Calculated properties

- SrCaMnSe₃ [Cmcm], I_{Se} (6-fold site), 1 of 18 replaced: optPBE-vdW (remark: not the ground state; doubtful: it includes the strain energy of another functional's geometry) substitution energy 1.3 eV
- Y4Pd2Ag [R-3m], Cd substituting for Pd, 1 in 8: HSE06 substitution energy 1.4 eV
- SrPd₂GeP [I4mm], Pt_{Pd}, 1 of 10 replaced: vdW-DF-cx (remark: doubtful: it includes the strain energy of another functional's geometry) substitution energy 0.0 eV
- PbFAt, Sb substituting for Pb in a sheet, 1 in 8: HSE06 (remark: doubtful: it includes the strain energy of another functional's geometry) substitution energy 2.0 eV
- Ba2YPd3Sb4 [C222], Pt substituting for Pd (4-fold site), 1 in 9: HSE06 (remark: doubtful: it includes the strain energy of another functional's geometry) substitution energy 0.1 eV
- Ta5Si3 [Fmmm], Zn substituting for Si (9-fold site), 1 in 12: HSE06 (remark: doubtful) substitution energy 1.3 eV
- La₂Cu₂O₅ [Pbam], Y_{La}, 1 of 8 replaced: HSE06 (remark: doubtful: it includes the strain energy of another functional's geometry) substitution energy 0.0 eV
- HfSnS₃Se [Imm2], Br_{S} (site 1 of 3), 1 of 12 replaced: r²SCAN substitution energy -0.6 eV